Simulation summary

monoclinic La6N2O2Se3S (Cm) by HSE06 (remark: doubtful: it includes the strain energy of another functional's geometry) -> enthalpy of mixing ΔH_mix from the C2/m end members La3NOS2 and La3NOSe2 7.364 meV per atom